When the (1 1 0) facet of cubic Mn3NiN4 in #221 is calculated with r2SCAN meta-GGA, the specific surface energy is 1.48 J m⁻².
We ran r²SCAN+rVV10 on the (01-14) facet of trigonal AlMg2BiTe2 in #156 and found that its specific surface energy is 0.50 J m⁻².
When the (1 0 0) facet of monoclinic AsTeSe4 in #12 is calculated with r²SCAN+D4, the specific surface energy is 0.16 J m⁻².
When the (1 0 5) facet of tetragonal VLiN2 in #122 is calculated with r2SCAN meta-GGA, the specific surface energy is 1.89 J m⁻².
We ran r²SCAN+rVV10 on the (110) surface of SrCu2SnGeTe4 in Cm and found that its specific surface energy is 0.40 J m⁻².
We ran r²SCAN+rVV10 on the (0 0 1) facet of orthorhombic PdSrO3 in #62 and found that its specific surface energy is 1.49 J m⁻².
We ran r²SCAN+rVV10 on the (100) surface of HgP2 in I4122 and found that its specific surface energy is 0.81 J m⁻².
When the (10-11) facet of nine-layer rhombohedral RuBaO3 is calculated with r2SCAN meta-GGA, the specific surface energy is 0.84 J m⁻².
When the (0001) facet of hexagonal V2MgB6 in #191 is calculated with r2SCAN meta-GGA, the specific surface energy is 1.70 J m⁻².
When the (101) surface of SOF2 in P21 is calculated with r²SCAN+rVV10, the specific surface energy is 0.12 J m⁻².
We ran r2SCAN meta-GGA on the (116) surface of NiCu2Al6 in I4/mmm (no spin) and found that its specific surface energy is 1.52 J m⁻².
When the (104) surface of Cu2S in P43212 is calculated with r2SCAN meta-GGA, the specific surface energy is 0.48 J m⁻².
We ran r2SCAN meta-GGA on the (1 0 2) facet of tetragonal Ga8NiCo in #123 (no spin) and found that its specific surface energy is 1.01 J m⁻².
We ran r²SCAN+rVV10 on the (0001) facet of trigonal ScCsP2Se6 in #149 and found that its specific surface energy is 0.21 J m⁻².
We ran r2SCAN meta-GGA on the (20-21) facet of hexagonal ZnAu4Sr in #187 and found that its specific surface energy is 0.79 J m⁻².
We ran r²SCAN+rVV10 on the (001) surface of OsTe3 in Pnnm and found that its specific surface energy is 0.66 J m⁻².
When the (10-14) facet of rhombohedral TiMgN2 in #166 is calculated with r2SCAN meta-GGA, the specific surface energy is 1.21 J m⁻².
When the (100) surface of Cu3Se2S2 in I213 is calculated with r2SCAN meta-GGA, the specific surface energy is 0.04 J m⁻².
When the (2 2 -1) facet of monoclinic AlBO3 in #14 is calculated with r2SCAN meta-GGA, the specific surface energy is 1.24 J m⁻².
We ran r2SCAN meta-GGA on the (0 1 0) facet of monoclinic Rb2Se2O7 in #15 and found that its specific surface energy is 0.19 J m⁻².
We ran r2SCAN meta-GGA on the (1 1 0) facet of tetragonal Ni4ZrScB4C2 in #99 (no spin) and found that its specific surface energy is 2.03 J m⁻².
We ran r²SCAN+rVV10 on the (1 0 1) facet of triclinic MoLiOBrF4 in #1 and found that its specific surface energy is 0.25 J m⁻².
When the (21-31) facet of rhombohedral Al3IrHf2 in #166 is calculated with r2SCAN meta-GGA, the specific surface energy is 2.15 J m⁻².
When the (11-20) surface of LiLuZn2Te4 in R3m is calculated with r²SCAN+rVV10, the specific surface energy is 0.56 J m⁻².